Simulation summary

We ran r²SCAN on the complex formed by F at the O position and Na at the Zn position (FO–NaZn) in zinc oxide (ZnO) (charge 0) (remark: such values missed their lab check, which had only other elements) and found that its Zn 2p binding-energy shift from the defect-free crystal in the initial-state approximation (average of 3 atoms 2.6 Å from the defect center) is 0.54 eV, its initial-state Zn 2p core-level binding energy shift relative to the pristine crystal for an atom 3.4 Å from the defect center is -0.17 eV and its Zn 2p binding-energy shift from the defect-free crystal in the initial-state approximation (average of 2 atoms 4.2 Å from the defect center) is -0.22 eV.